First-principles data

r2SCAN predicts that an O atom (bonded to 3 Ga; 2.52 Å from the defect) at an O vacancy (charge +2; the missing O was bonded to 3 Ga; nearest metals Ga at 2.0 Å, Ga at 2.1 Å, Ga at 2.7 Å, Ga at 2.9 Å and Ga at 3.3 Å) in amorphous Ga-Zn oxide (Ga:Zn = 5:1) (remark: not checked against measurements; a learned potential made the glass; includes a lasting rearrangement of the glass; without the cell's charged background, about 0.2 eV higher per unit of positive charge; with the core hole its sign may differ) has an initial-state O 1s core-level binding energy shift relative to the O average in the defect-free film of -0.30 eV and an O 1s BE shift (initial state only, same atom, defective minus pristine) of -0.17 eV. r2SCAN gives an O atom (bonded to 2 In and 2 Ga; 3.55 Å from the defect) at an O vacancy (charge +2; the missing O was bonded to 1 In, 2 Ga and 1 Zn; nearest metals In at 2.0 Å, Ga at 2.0 Å, Zn at 2.2 Å, Ga at 2.4 Å and Ga at 3.4 Å) in amorphous In-Ga-Zn oxide (In:Ga:Zn = 2:3:1) (remark: not checked against measurements; a learned potential made the glass; includes a lasting rearrangement of the glass; without the cell's charged background, about 0.2 eV higher per unit of positive charge; with the core hole its sign may differ) an initial-state O 1s core-level binding energy shift relative to the O average in the defect-free film of -0.48 eV and an O 1s BE shift (initial state only, same atom, defective minus pristine) of -0.46 eV.